First-principles data

Compound	Space group	System	Functional	Remark	ΔEf [eV per atom]
defect chalcopyrite CdAl2S4	I-4	-	PBE+D3(BJ)	doubtful: it includes the strain energy of another functional's geometry	-1.05
B2 MgLi	Pm-3m	-	SevenNet-l3i5 (machine-learned potential)	-	-0.06
Ir4NiCu3	P2	-	DFT-PBE	-	0.11
Cs₂V₂I₃Br₃	P6̄m2	m/n superlattice, m = 1, n = 1	RPBE	doubtful: it includes the strain energy of another functional's geometry	-1.35